Simulation summary

Calculations on the C-Mg pair (C_N–Mg_B) in h-BN (at the measured lattice, charge +1, spin 1/2, about Cs symmetry, nucleus: N with 3 B at 1.44 to 1.45 Å, 2.45 Å from the atom with the most spin, mean of 2 alike, the higher in isotropic coupling's size of 2 such) with DD-PBE0 on HSE06 geometries yield an a_iso(¹⁴N) of 6.15 MHz, a nitrogen-14 anisotropic hyperfine parameter (A∥ − a)/2 of 1.91 MHz, a ¹⁴N NQCC of 0.23 MHz and a net unpaired spin inside the atomic Voronoi polyhedron of 0.031 electrons. Calculations on an O atom (in C9H21O3Ti; bonded to C and Ti; one of 2 alike) of the adsorbed product of the step O-H* + Ti(OiPr)4 → O-Ti(OiPr)3* + iPrOH on hydroxylated monoclinic ZrO2(001) surface (7.5 bridging OH/nm²) (coverage 0.93 per nm²) with HSE06 ΔSCF on r2SCAN+rVV10 geometries (remark: its lab check passed, but had no case like this; the product may have lower forms) yield a BE(O 1s) relative to E_vac of the surface prior to adsorption (single-line experimental calibration) of 535.81 eV and a binding energy offset of the oxygen 1s photoemission peak from the substrate's own peak of 0.76 eV. Calculations on an O atom (bonded to 2 Ga and 1 Zn; 2.20 Å from the defect) at an O vacancy holding one H (charge -1; as H on metal; the missing O was bonded to 2 Ga and 2 Zn; nearest metals Ga at 1.1 Å, Ga at 1.7 Å, Zn at 2.3 Å, Zn at 2.4 Å and Zn at 3.5 Å) in amorphous Ga-Zn oxide (Ga:Zn = 1:1) with LAK on r2SCAN geometries (remark: such values missed their lab check; a learned potential made the glass; metals trap two of the electrons) yield a NQCC C_Q for ¹⁷O of 5.32 MHz. With HSE06-D3(BJ)//r2SCAN+rVV10, we obtain for a neutral O atom on P's site in H-covered InP(001)-2×2 (one H on each dimer, 1.39 nm² cell) (remark: r2SCAN+rVV10 missed its lab check) a segregation energy E(atomic layer 3) − E(atomic layer 9) of -0.63 eV, a ΔE_seg, 9th → 5th atomic layer (< 0 if favourable) of -0.07 eV and an E_seg from atomic layer 9 to atomic layer 7 (negative if favourable) of -0.12 eV. With optB86b-vdW on r2SCAN geometries, we obtain for Ru diffusion by exchange with a vacancy in ZrSi2 in Cmcm, no. 63 (on Zr's site, paired with a vacancy of Zr, axes c < a < b, rich limits set by the pure elements or spontaneous vacancies, ignoring other compounds) (remark: the same calculation in r2SCAN missed its lab check; diffusion in real samples may be far faster) an Ea for diffusion, equilibrium cv, Zr-rich of 6.89 eV and an Ea for diffusion, equilibrium cv, Si-rich of 4.88 eV. With r²SCAN, we obtain for the O atom (of those within 4 Å) whose 1s level changes most at interstitial H (charge -1) in amorphous InGaZnO_x (In/Ga/Zn molar ratio 1/1/2) (remark: such values missed their lab check; a learned potential made the glass; some sites include a lasting rearrangement of the glass; most sites probably have a lower form) an average magnitude of C_Q = e²qQ/h for ¹⁷O over the 3 sites with a bonding environment of 1 In and 2 Ga of 4.95 MHz and a size of the quadrupole coupling C_Q of ¹⁷O, mean over the 5 sites where it's bonded to 1 In, 1 Ga and 1 Zn of 4.79 MHz. With HISS, we obtain for C on Si's site near the interface of SiO2 on the polar faces of 4H-SiC (model 3) (1.7 Å into the amorphous SiO2 from interface 1, the Si face, (0001), of 4H-SiC against SiO2, at a site bonded to 4 O) (remark: one site in one model; a metastable level in HSE06; the same calculation in HSE06 missed its lab check) an Et − Ev (-1/-2), 4H-SiC of 2.91 eV. Calculations on an O atom (bonded to 2 Ga and 1 Zn; 2.56 Å from the defect) at interstitial H (charge +1; as a hydroxyl; nearest metals Ga at 2.2 Å, Zn at 2.4 Å, Ga at 2.7 Å, In at 2.8 Å and In at 2.9 Å) in amorphous In-Ga-Zn oxide (In:Ga:Zn = 1:4:1) with r²SCAN (remark: such values missed their lab check; a learned potential made the glass) yield a NQCC C_Q for ¹⁷O of 3.69 MHz and an EFG tensor asymmetry of 0.41.